[HSE] Zn3HgW2O8 (space group P1), +2.4% uniaxial strain along [001], other dimensions held: computed Eg (direct) = 2.168 eV
[r²SCAN] VNi (space group P21/m), +1.6% uniaxial strain along [010], other dimensions held (remark: without LO-TO splitting): highest optical phonon frequency at Γ = 287 1/cm
[GFN1-xTB (tight binding)] Ge3Si2 (space group I41/amd) (remark: without LO-TO splitting): highest optical phonon frequency at Γ = 427 1/cm
[r²SCAN] tetragonal Ti2ZnGa (space group P4/mmm, no. 123): cell length a = 3.994 Å, unit-cell edge length c = 3.837 Å, volumetric mass density = 6.262 g/cm3, average distance from each atom to its closest neighbor = 2.769 Å
[r²SCAN] K2Li4PSb (space group Pmm2) (remark: without LO-TO splitting): highest optical phonon frequency at Γ = 455 1/cm
[HSE12] Sc3InO (space group Pm-3m): computed VBM–CBM gap = 0.00 eV
[GGA-PBEsol] Ba2CeRuO6 (space group Fm-3m) (remark: without LO-TO splitting): highest optical phonon frequency at Γ = 713 1/cm
[GGA-PBEsol] Cs2LiRhF6 (space group P-3m1): mean atomic volume = 17.0 Å^3/atom
[AM05] Y3Si (space group Pm-3m): mean atomic volume = 24.3 Å^3/atom
[GW (G₀W₀@PBE)] CsTiO6Br (space group P312): computed VBM–CBM gap = 2.97 eV
[r²SCAN] CoNi2Ga3 (space group P4/mmm), at 4 GPa: cell length a = 2.795 Å, unit-cell edge length c = 8.865 Å, volumetric mass density = 9.240 g/cm3, average distance from each atom to its closest neighbor = 2.463 Å, shortest Co nearest-neighbour distance = 2.456 Å, maximum first-shell bond length around cobalt = 2.456 Å
[SCAN] NiCu (space group Pm-3m): enthalpy of formation = 0.13 eV/atom
[r²SCAN] tetragonal Lu2ScInO (space group P4/mmm, no. 123) (remark: without LO-TO splitting): highest optical phonon frequency at Γ = 426 1/cm
[HISS+SOC] trigonal IrPtCu2Al4 (space group P3m1, no. 156): computed VBM–CBM gap = 0.00 eV
[r2SCAN0] 2H-silicon carbide (space group P63mc, no. 186), +0.8% isotropic strain within the (11-20) plane: computed Eg (direct) = 6.108 eV; vs observed: unstrained SiC (cubic, F-43m): smallest direct gap = 6.0 eV (300 K)
[GGA-PBEsol] trigonal Pt3Au2 (space group P-3m1, no. 164): DOS near EF (about ±0.2 eV) = 0.964 states/eV per atom
[r²SCAN] ZnIr2S4 (space group Fd-3m): hole conductivity effective mass (directional harmonic mean) = 1.129 m_0
[TM] KIrSe2 (space group R3m): enthalpy of formation = -0.63 eV/atom
[PET-OMAD-S (machine-learned potential)] monoclinic Ca2Zn3Al (space group Cm, no. 8): frequency of the lowest Γ-point optical mode (negative values denote imaginary frequencies) = 84.71 1/cm
[GGA-PBEsol] hexagonal Al3As2Sb (space group P63mc, no. 186) (remark: without LO-TO splitting): highest optical phonon frequency at Γ = 375 1/cm
[HSE] rhombohedral Cd2Mg3SSe4 (space group R3m, no. 160): computed Eg (direct) = 2.349 eV
[HSE06+D3(BJ)] monoclinic PS2 (space group C2/m, no. 12): mean atomic volume = 17.8 Å^3/atom
[r²SCAN] monoclinic Cs2KRbAu2P2 (space group Pm, no. 6): mean atomic volume = 32.6 Å^3/atom
[r2SCAN+D3(BJ)] 1T-vanadium diselenide, +2% [0001] uniaxial strain, lateral dimensions fixed (remark: without LO-TO splitting): highest optical phonon frequency at Γ = 316 1/cm
[PBE0] tetragonal ordered CdSe0.5Te0.5 (space group I-42d, no. 122): computed Eg (direct) = 2.000 eV
[SevenNet-0 (machine-learned potential)] CaMgLaWO6 (space group Cm): frequency of the lowest Γ-point optical mode (negative values denote imaginary frequencies) = 59.08 1/cm
[r²SCAN] trigonal MgCd4Hg3S8 (space group P3m1, no. 156): electron effective mass m* = 0.11 m_0
[r²SCAN] Mg2Pb5S4Se3 (space group R3m): enthalpy of formation = -0.89 eV/atom
[HSE] HfBi2 (space group P4/nmm): mean atomic volume = 26.8 Å^3/atom
[HSE] Y2RuAl (space group P4/mmm): DOS near EF (about ±0.2 eV) = 0.363 states/eV per atom, mean Fermi velocity ⟨vF⟩ = 5.792 10⁵ m/s, GH = 51.12 GPa, Young's modulus (Voigt–Reuss–Hill average) = 128.1 GPa, elastic tensor component C11 = 165.3 GPa, elastic tensor component C12 = 51.35 GPa
[rVV10] tetragonal ZnGaN2 (space group P-4m2, no. 115) (remark: doubtful: the cell and its end members may not have kept one structure): formation energy referenced to the F-43m phases of ZnN and GaN = 8.250 meV atom⁻¹
[B1WC] rhombohedral Sn2Ge3S2Se3 (space group R3m, no. 160): computed VBM–CBM gap = 0.53 eV